DFT results

HfZrO4 [P-1], Cr on Zr's site, an ordered alloy; r2SCAN with HSE06 band edges (remark: less sure for a partly filled d or f shell; the host's gap may be too narrow; this method missed its lab check); transition level above valence band (+2/+1): 0.84 eV; transition level below conduction band (+2/+1): 4.54 eV; transition level above valence band (+1/0): 1.22 eV; transition level below conduction band (+1/0): 4.16 eV; transition level above valence band (0/-1): 1.84 eV; transition level below conduction band (0/-1): 3.54 eV
zinc-blende SeZn [F-43m, cubic], Mo interstitial (Mo_i); G₀W₀@r2SCAN + r2SCAN relaxation energies (remark: a lower state may be missing; less sure for a partly filled d or f shell; the host's gap may be too narrow; not converged with the cell's size; not checked against measurements); transition level above valence band (+1/0): 2.32 eV
a vacancy of Se beside a vacancy of Se across the layer in free-standing monolayer 1T-ZrSe2; r2SCAN+rVV10 (remark: a shallow level, mostly set by the cell's size; depends on the cell's size; the same atoms are lower as another defect; such values missed their lab check); transition level above valence band (+1/0): 0.69 eV; transition level below conduction band (+1/0): 0.15 eV; transition level relative to the vacuum level (+1/0): -5.30 eV
S-substitutional Sb in freestanding ML 1T-SnS2; r2SCAN+rVV10 (remark: such values missed their lab check); transition level above valence band (0/-1): 1.27 eV; transition level below conduction band (0/-1): 0.69 eV; transition level relative to the vacuum level (0/-1): -5.85 eV
isolated Ti adatom on a free-standing β-As monolayer; dielectric-dependent range-separated hybrid r2SCAN (remark: depends on the cell's size; such values missed their lab check); transition level above valence band (+1/0): 0.81 eV; transition level below conduction band (+1/0): 2.28 eV; transition level relative to the vacuum level (+1/0): -5.49 eV
beta-N4Si3 [P6_3/m, hexagonal], Ti interstitial (Ti_i), net magnetization 2 μB (q = +2), 3 μB (q = +1); r2SCAN (remark: this method missed its lab check); transition level above valence band (+2/+1): 2.03 eV; transition level below conduction band (+2/+1): 2.96 eV
rhombohedral O6Pb2TiZr [R3m, rhombohedral], Mo replacing Ti (MoTi); DD-RSH-CAM (remark: less sure for a partly filled d or f shell; a charge may not be stable); transition level above valence band (+1/0): 2.55 eV; transition level below conduction band (+1/0): 1.83 eV; transition level above valence band (0/-1): 2.69 eV; transition level below conduction band (0/-1): 1.70 eV
4H-CSi [P6_3mc, hexagonal], Pt replacing C (PtC), 2a site, CN = 4 (Si), d_avg = 1.89 Å; G₀W₀@r2SCAN + r2SCAN relaxation energies (remark: spin-orbit coupling matters here, and is left out; less sure for a partly filled d or f shell; the host's gap may be too narrow; not converged with the cell's size; not checked against measurements); transition level above valence band (+2/+1): 2.11 eV; transition level above valence band (+1/0): 2.36 eV
rutile O2Sn [P4_2/mnm, tetragonal], Pd interstitial (Pd_i); r2SCAN with HSE06 band edges (remark: a lower state may be missing; less sure for a partly filled d or f shell; the host's gap may be too narrow); transition level above valence band (+2/+1): 2.36 eV; transition level below conduction band (+2/+1): 0.49 eV
zinc-blende GeSi [F-43m, cubic], missing Si atom (VSi), atomically ordered alloy, global-minimum geometry for each charge state q; DD-r2SCAN (remark: the spin is unsure; not checked against measurements); transition level above valence band (0/-1): 0.38 eV; pressure coefficient of the transition level's height above the valence band (0/-1): 31 meV/GPa; pressure coefficient of the transition level's depth below the conduction band (0/-1): -47 meV/GPa
monoclinic HfO2 [P21/c], Se on O's site, on the O site with 3 Hf neighbours at a mean 2.08 Å, net spin 1 μB at charge +3 and 0 μB at charge +2; HSE06 (remark: it has rearranged away from the named sites; one charge is never the lowest (negative U)); transition level above valence band (+3/+2): 1.24 eV; transition level below conduction band (+3/+2): 4.48 eV
Au adatom on a freestanding 2H-MoTe2 monolayer; dielectric-dependent range-separated hybrid r2SCAN (remark: such values missed their lab check); transition level above valence band (+1/0): 0.44 eV; transition level below conduction band (+1/0): 1.47 eV; transition level relative to the vacuum level (+1/0): -4.96 eV; transition level above valence band (0/-1): 1.40 eV; transition level below conduction band (0/-1): 0.50 eV; transition level relative to the vacuum level (0/-1): -4.00 eV